First-principles data

Compound & Symmetry & System & Theory & Result & experiment \\
\hline
ZnTiSiO5 & Cc & Bi substituting for Si, 1 in 4 & B3PW91 & calculated widest band gap in the vicinity of the Fermi level 1.918 eV; calculated HOMO-LUMO gap 1.694 eV; net μ_spin per cell 1 Bohr magnetons; highest spin magnetic moment among all atomic sites 0.197 Bohr magnetons & - \\
InGaAs2 & C222 & neutral As vacancy (site 2 of 2), 24-atom cell & HSE06 & calculated widest band gap in the vicinity of the Fermi level 1.009 eV; calculated HOMO-LUMO gap 0.000 eV & Ga0.5In0.5As (alloy, F-43m): band gap 0.72 eV (polycrystal, 300 K, direct, n = 5e16 to 2.5e18 cm-3, photoconductivity) \\